Simulation summary

When a neutral Al vacancy (site 5 of 5) in InAl5Sb6 (Pm) (24-atom cell, from the pure elements) is calculated with r²SCAN (remark: doubtful), the formation energy is 2.83 eV.
When a neutral In-on-Pd antisite in HfPdIn2 (P4/mmm) (32-atom cell, from the pure elements) is calculated with r²SCAN, the formation energy is 2.19 eV.
When a neutral Au-on-Sr antisite defect (Au_Sr) in Sr2PtAuN (P4/mmm) (30 atoms per supercell, pure elements as reference) is calculated with PET-OMat-S (machine-learned potential), the formation energy is 2.73 eV.
When neutral O at an interstitial site (O_i) in PoS (P1) (S-rich environment, 24 atoms per supercell) is calculated with PBEsol, the formation energy is -0.53 eV.
When a neutral Ca-on-Ga antisite in Ca5InGa2 (Fmmm) (32-atom cell, from the pure elements) is calculated with LDA (remark: doubtful: it includes the strain energy of another functional's geometry), the formation energy is 1.57 eV.
When the neutral Ge self-interstitial (Ge_i) in La2ScGe2 (P4/mbm) (30 atoms per supercell, pure elements as reference) is calculated with r2SCAN+SOC, the formation energy is -0.57 eV.
When a neutral Ni-on-Co antisite defect (Ni_Co) (site 1 of 3) in Co5Ni2Ga (Amm2) (32 atoms per supercell, pure elements as reference) is calculated with r2SCAN+rVV10 (remark: doubtful: it includes the strain energy of another functional's geometry), the formation energy is 0.00 eV.
We ran LDA on a neutral vacancy on the Zn sublattice (V_Zn) in a sheet of YZnPS (32 atoms per supercell, pure elements as reference) (remark: doubtful: it includes the strain energy of another functional's geometry) and found that its formation energy is 1.92 eV.
When a neutral La vacancy in MgLaSn (P31m) (27-atom cell, from the pure elements) is calculated with HSE06 (remark: doubtful: it includes the strain energy of another functional's geometry), the formation energy is 2.28 eV.
We ran PBEsol on a neutral vacancy on the Co sublattice (V_Co) in Sc2Co6B (Fm-3m) (36 atoms per supercell, pure elements as reference) and found that its formation energy is 1.29 eV.
We ran HSE06 on a neutral Ag-on-Al antisite (site 1 of 2) in Ag2Al (P-62m) (27-atom cell, Al-rich) (remark: doubtful: it includes the strain energy of another functional's geometry) and found that its formation energy is 0.07 eV.
We ran HSE06 on a neutral vacancy on the F sublattice (V_F) in BaO2F (R3m) (32 atoms per supercell, pure elements as reference) (remark: doubtful: it includes the strain energy of another functional's geometry) and found that its formation energy is 0.13 eV.
We ran HSE06 on neutral O at an interstitial site (O_i) in ordered Cd0.375Zn0.625S0.25Te0.75 (Cm) (32 atoms per supercell, pure elements as reference) (remark: doubtful: it includes the strain energy of another functional's geometry) and found that its formation energy is -0.48 eV.
When a neutral vacancy on the Pt sublattice (V_Pt) in BaRhPtIn2 (P4/nmm) (30 atoms per supercell, pure elements as reference) is calculated with HSE06 (remark: doubtful: it includes the strain energy of another functional's geometry), the formation energy is 1.92 eV.
We ran HSE06 on a neutral vacancy on the H sublattice (V_H) in Ca5Ge3H (I4/mcm) (36 atoms per supercell, pure elements as reference) (remark: doubtful: it includes the strain energy of another functional's geometry) and found that its formation energy is 0.58 eV.
We ran PET-OMat-S (machine-learned potential) on a neutral vacancy on the Ta sublattice (V_Ta) (site 1 of 2) in ordered Ta0.5Nb0.5C (P2/m) (24 atoms per supercell, pure elements as reference) and found that its formation energy is 4.19 eV.